Computed values

Pb4Sn2Ta2O13 (C2221) was studied in DFT-r2SCAN, where its G-modulus equals 75 GPa and its tensile modulus equals 187 GPa.
K2Ba2ZrSb2Te2 (P21/c) was studied in DFT-r2SCAN, where its density ρ equals 3.93 g/cm³ and its cohesive energy equals 3.52 eV per atom.
AlMoB4 (P6/mmm, #191) was studied in DFT-r2SCAN, where its cell volume per atom equals 8.6 Å³ per atom.
NbV3O20P4 (I4, #79) was studied in r2SCAN+U, from the elastic constants, where its longitudinal elastic wave velocity of the polycrystalline aggregate equals 5.45 km s⁻¹, its shear-wave speed in the polycrystal equals 3.54 km s⁻¹ and its Debye temperature (T_D) derived from the elastic tensor equals 477 K.
Within AMSET without the carriers' screening of phonons (r2SCAN's bands fitted to HSE06's, with spin-orbit coupling), PbSnTe2 (R-3m) is found to have a relative contribution of polar optical phonons to electron scattering in the pure crystal at 900 K of 93 %, an n-type power factor anisotropy at 900 K (AMSET, best-axis peak over worst-axis value at the same doping) of 1.0, a peak n-type thermoelectric power factor S²σ at 900 K along the most favorable axis, from AMSET of 36.4 μW/(cm K²), a σ (AMSET, n_e = 10¹⁹ cm⁻³, T = 900 K) of 502 S/cm and an AMSET carrier mobility at an n-type doping level of 10¹⁹ cm⁻³ and T = 900 K of 167 cm²/Vs.
Li7CN2 (P4/mmm, #123) was studied in DFT-r2SCAN, where its magnetic moment equals 0.00 μB per atom.
CoVScB6 (Pmma, #51) was studied in DFT-r2SCAN, where its cell volume per atom equals 8.3 Å³ per atom.
The (013) surface of NiAl2O4 (Imma) was studied in r2SCAN+U, where its specific surface energy equals 1.97 J/m2.
Within DFT-r2SCAN, K8CsBr (I4/mmm, #139) is found to have an intrinsic (phonon-limited) resistivity along the easy transport direction at 300 K of 6.59 micro-ohm cm.
SrIr2O4 (Pnma) (temperature: 300) was studied in Boltzmann equation in the hybrid HSE06, where its orientationally averaged κ_ph at T = 300 K from the BTE with HSE06 force constants equals 29.58 W/(m K), its smallest eigenvalue of the HSE06 κ_l tensor at 300 K equals 14.07 W/(m K), its maximum-to-minimum directional phonon thermal conductivity ratio at 300 K from HSE06 equals 4.1, its mode-averaged phonon linewidth normalized by frequency at 300 K with the HSE06 hybrid functional equals 0.8 % and its relative coherence contribution to the lattice thermal conductivity at 300 K (BTE, HSE06) equals 0.98 %.
CuLaO3 (Pnma, #62) (temperature: 300) was studied in DFT-HSE06, where its BTE-predicted c-direction phonon thermal conductivity κ_ph at 300 K in HSE06 equals 7.30 W/(m K).
PtIr4OsTa3Y3Sb6 (Pmm2, #25) was studied in DFT-r2SCAN, where its density ρ equals 11.57 g/cm³, its energy relative to competing phases equals 17 meV atom⁻¹ and its cohesive energy equals 6.07 eV per atom.
Within DFT-r2SCAN, FePd3 (Pmmn) is found to have a maximum local moment m_max of 3.54 μB, a saturation magnetization of 0.86 T, a magnitude of the spin polarisation P at the Fermi energy of 32 % and a FM stabilisation energy against the most favourable competing order of 98 meV per magnetic atom. In the lab, FePd3 (Cu3Au type, Pm-3m) shows a saturation moment per atom of 1.1 μB (polycrystal, atomically ordered, extrapolated to 0 K, magnetisation). In the lab, FePd3 (Pm-3m) shows an ordered moment of 2.86 μB (for Fe, ordered alloy, neutron diffraction).
Within DFT-r2SCAN, ZnBi2O6 (P42/mnm, #136) (temperature: 300, grain: 50) is found to have a four-phonon contribution to the total scattering rate of heat-carrying phonons at 300 K (BTE, r2SCAN) of 7.3 %, a thermal-conductivity-weighted median phonon mean free path at 300 K from r2SCAN BTE calculations of 31.7 nm and a r2SCAN lattice thermal conductivity for 50 nm grains normalized to the bulk value at 300 K of 58 %.
Within DFT-r2SCAN, Mo3V4 (R-3, #148) is found to have a G-modulus of 61 GPa and a tensile modulus of 168 GPa.
Within Boltzmann equation in the hybrid HSE06, BiNbO4 (Pnna) is found to have a relative coherence contribution to the lattice thermal conductivity at 300 K (BTE, HSE06) of 17.92 %, a max-to-min anisotropy ratio of the phonon thermal conductivity at 300 K from HSE06 BTE calculations of 1.32, a lattice contribution to the thermal conductivity at 300 K, minimized over direction (Boltzmann equation, HSE06 hybrid functional) of 2.50 W/(m K), a HSE06-BTE average phonon linewidth normalized by frequency at 300 K of 3.00 % and a κ_l,avg (HSE06, T = 300 K) of 2.9 W/(m K).
Within r2SCAN+rVV10, Cd2YKTe4(11-20) surface (P-3m1, #164) is found to have a specific surface energy of 0.49 J/m2.
SnBaS3 (Pnma, #62) (temperature: 300) was studied in Boltzmann equation in r2SCAN, where its lattice thermal conductivity (κ_xx + κ_yy + κ_zz)/3 at 300 K (r2SCAN, BTE) equals 2.46 W/(m K), its lattice thermal conductivity along the least conductive direction at 300 K (BTE, r2SCAN) equals 1.96 W/(m K), its max-to-min anisotropy ratio of the phonon thermal conductivity at 300 K from r²SCAN BTE calculations equals 1.71, its average phonon linewidth-to-frequency ratio at 300 K from the Boltzmann transport equation with r2SCAN equals 2.50 % and its wave-like tunneling fraction of the lattice thermal conductivity at 300 K from the Boltzmann transport equation with r2SCAN equals 7.00 %.
BaAuO2 (P4/mmm) was studied in DFT-r2SCAN, where its energy relative to competing phases equals 120 meV atom⁻¹ and its total density of states (TDOS) at E_F equals 0.11 per eV per atom.
K3OI (Pm-3m, #221) (temperature: 900, bands: hse06, carriers: holes, doping: 19) was studied in strained cells' stresses (r2SCAN), where its longitudinal modulus C_L as entered in AMSET equals 42 GPa.
Sr3LuBi3 (P213) was studied in r2SCAN+rVV10, where its density ρ equals 7.39 g/cm³, its energy relative to competing phases equals 7 meV atom⁻¹ and its cohesive energy equals 3.63 eV per atom.
Within optB86b-vdW, tungsten diboride (R-3m, #166) is found to have a formation energy per atom of -0.35 eV per atom.
CsAlSi7P2 (P21/m) (temperature: 300) was studied in DFT-r2SCAN, where its κ_L,c(300 K) from DFT (r2SCAN) + phonon BTE equals 1.59 W/(m K).
Within r2SCAN+rVV10, smithite (AgAsS2) is found to have a formation energy per atom of -0.16 eV per atom.
Within DFT-r2SCAN, Rh3La5 (Pnma, #62) is found to have a magnetic moment of 0.00 μB per atom.
Within Meep, on r2SCAN with the gap of HSE06, Zn7InCrSn3ON11 (Pmn21) (gap: HSE06, wavelength: 193, period: 100, width: 30, height: 150) is found to have an extinction ratio of the wire-grid polariser at a wavelength of 193 nm of 60.9 dB and a WGP transmittance at 193 nm of 28 %.
AlCrB (Cmcm, #63) was studied in DFT-r2SCAN, where its cell volume per atom equals 10.1 Å³ per atom.
Within DFT-r2SCAN, vanadium trifluoride oxide (P-421m, #113) is found to have a magnetic moment of 0.00 μB per atom.
Within r2SCAN+rVV10, trifluoroamine oxide(110) surface (Pnma, #62) is found to have a specific surface energy of 0.06 J/m2.
SnYLiTe3 (Imm2, #44) was studied in r2SCAN+rVV10, where its bulk modulus B equals 39 GPa.
YTlTe2 (R-3m, #166) was studied in r2SCAN+rVV10, where its cell volume per atom equals 34.3 Å³ per atom.
Within DFT-r2SCAN, ordered K0.75Li0.25Si (P21/c, #14) is found to have a density ρ of 1.62 g/cm³, an energy relative to competing phases of 11 meV atom⁻¹ and a cohesive energy of 3.02 eV per atom.